Formula & Symmetry & System & Method & Remark & Result & experiment \\
\hline
AuAsO4 & C2/c & on the lattice of AuPO4 & DFT-r2SCAN & doubtful: two programs disagree under PBEsol & mean distance from the As site to its 4 nearest neighbours 1.698 Å & - \\
double perovskite K₂LiAlH₆ & - & - & DFT-PBEsol & without LO-TO splitting & top optical phonon 1481 cm⁻¹ & - \\
Zr2BiSb & R3m & -0.75% uniaxial strain along [0001] & DFT (LDA) & - & density of states within about 0.2 eV of the Fermi level 0.322 states/eV per atom; mean Fermi velocity 2.986 10⁵ m/s & - \\
Ta₅Zn & P-62m & - & DFT-PBEsol & without LO-TO splitting & top optical phonon 184 cm⁻¹ & - \\
V₄FeNi & P4/mmm & - & DFT-r2SCAN & doubtful & energy of formation -0.07 eV per atom & - \\
K₂SrI₄ & C2/m & - & DFT-PBEsol & - & lowest optical phonon at the zone centre (negative if imaginary) 26.69 cm⁻¹; mean electronic relative permittivity 3.195; long-wavelength refractive index (mean over directions) 1.788 & - \\
ZrPt2Ga & P63/mmc & - & PET-MAD-S 1.6 (machine-learned potential) & - & energy of formation -1.10 eV per atom & - \\
Li6PO5F & F-43m & - & DSH & - & theoretical band gap 10.13 eV & - \\
Rb₃AgI₂ & Immm & - & LAK & - & theoretical band gap 2.28 eV & - \\
SiO2 & Ibam & -3.6% biaxial strain in the (010) plane, other dimensions held & DFT (LDA) & - & theoretical band gap 5.77 eV & unstrained SiO2 (amorphous): band gap = 8.9 eV (approximate) \\
Ga₃AlAs₄ & P3m1 & - & DFT-r2SCAN & without LO-TO splitting & top optical phonon 371 cm⁻¹ & - \\
Cd₄PbS₃Se₂ & Imm2 & - & DFT (LDA) & - & theoretical smallest direct gap 1.760 eV & - \\
KH₂I & Pmmn & - & PBEsol+D3(BJ) & - & mean electron mass 0.43 electron masses & - \\
BaSr₂Cu & P4mm & - & OFR2 & - & density of states within about 0.2 eV of the Fermi level 1.060 states/eV per atom & - \\
MgZn₂In₂O₆ & R3m & - & DFT-PBEsol & doubtful & mean electronic relative permittivity 4.691; long-wavelength refractive index (mean over directions) 2.166 & - \\
In2GaAl3Sb6 & C222 & - & PET-MAD-S 1.6 (machine-learned potential) & - & lowest optical phonon at the zone centre (negative if imaginary) 43.86 cm⁻¹; mean lattice thermal conductivity at 300 K 13.59 W/(m K); mean lattice thermal conductivity at 300 K with a single isotope of each element 13.68 W/(m K) & - \\
LaNi & C2/m & - & optB88-vdW & - & volume 24.8 Å³ per atom & - \\
TiVN & P4/mmm & on the lattice of TiTaN & HISS & - & density of states within about 0.2 eV of the Fermi level 0.290 states/eV per atom; mean Fermi velocity 4.181 10⁵ m/s & - \\
HfSe3 & P21/m & -1.5% biaxial strain in the (001) plane, other dimensions held & DFT (LDA) & - & density of states within about 0.2 eV of the Fermi level 0.102 states/eV per atom & - \\
TaAl & P6₃/mmc & - & DFT-r2SCAN & - & elastic Debye temperature 410.0 K & - \\
La₄Sc & R-3m & - & DFT-HSE06 & - & volume 35.6 Å³ per atom & - \\
AgCl₃ & R-3m & - & DFT-r2SCAN & - & volume 26.4 Å³ per atom & - \\
CaIrSn & P4/nmm & at 6 GPa & DFT-HSE06 & - & density of states within about 0.2 eV of the Fermi level 0.360 states/eV per atom & - \\
Ag₂In₂SeS₃ & Pm & - & PET-OMat-S (machine-learned potential) & - & shear modulus (Hill average) 12.49 GPa; Young's modulus (Hill average) 33.38 GPa; highest zone-centre vibration of the computed cell 332.0 cm⁻¹; energy of mixing from AgInS2 and AgInSe2 in the Pmn21 structure -1.955 meV/atom; Poisson's ratio (Hill average) 0.337; longitudinal speed of sound in a polycrystal 3.235 km/s & - \\
Nb₂Mn₃Sn & R-3m & on the lattice of Nb2Mn3Ge & DFT-PBEsol & - & density of states within about 0.2 eV of the Fermi level 1.012 states/eV per atom; spin polarisation near the Fermi level 52.28 %; largest spin moment on one atom 1.034 μB & - \\
Ga₄AlP₄Sb & Imm2 & - & PET-MAD-S 1.6 (machine-learned potential) & - & energy of formation -0.45 eV per atom & - \\
RbNaCdF₆ & P312 & - & HSEsol & - & volume 18.7 Å³ per atom & - \\
Co₂CuAl₃ & C2/m & - & DFT-r2SCAN & doubtful & volume 12.0 Å³ per atom & - \\
BeCdSnSiP₄ & I-4 & - & r²SCAN+D3(BJ) & - & energy of formation -0.23 eV per atom & - \\
Zr₃Nb₂TiN₆ & P3m1 & - & MACE-MPA-0 (machine-learned potential) & - & shear modulus (Hill average) 162.9 GPa; Young's modulus (Hill average) 409.6 GPa; elastic constant C11 511.7 GPa; elastic constant C12 145.7 GPa; elastic constant C13 170.4 GPa; elastic constant C33 533.6 GPa & - \\
CSe & Pnma & at 1 GPa & HSE06+D3 & without LO-TO splitting & top optical phonon 1101 cm⁻¹ & - \\
TaNiGa & F-43m & - & DFT-r2SCAN & - & hole mass (harmonic mean over directions) 0.231 m_e & - \\